First-principles data

n = 3 Ruddlesden–Popper O10Sr4Ti3, +0.5% equibiaxial strain in (001) by r2SCAN+D3(BJ) → volume 12.6 Å³ per atom
B2 RuSc (space group Pm-3m, #221) by LDA → density of states within about 0.4 eV of the Fermi level 0.869 states/eV per atom
AuLa2 (space group P-3m1, #164) by r2SCAN → density of states within about 0.2 eV of the Fermi level 1.022 states/eV per atom, Drude plasma energy (mean over directions) 3.521 eV, Drude plasma energy (in the basal plane) 3.393 eV, Drude plasma energy (along c) 3.762 eV, resistivity times mean free path, ρλ (mean over directions) 17.37 10⁻¹⁶ Ω m², resistivity times mean free path, ρλ (in the basal plane) 18.77 10⁻¹⁶ Ω m²
BaOPb2Sb2Sr (space group Imm2, #44) by r2SCAN → mean electron effective mass 0.26 electron masses
Au2Ba2Sn (space group Immm, #71), -1.5% equibiaxial strain in (100) by r2SCAN+SOC → density of states within about 0.2 eV of the Fermi level 0.281 states/eV per atom, energy relative to the unstrained cell 2.713 meV/atom, mean in-plane stress, positive in tension -0.968 GPa
Ga2InSb3 (space group P63mc, #186) by PET-OMAD-S (machine-learned potential) (remark: without LO-TO splitting) → highest zone-center phonon frequency 209 cm⁻¹
CsKNaSb (space group P-3m1) by HSE06 → formation energy -0.49 eV per atom
Zn2ScGa3O8 (space group R-3m) by HSE06 → calculated band gap 4.40 eV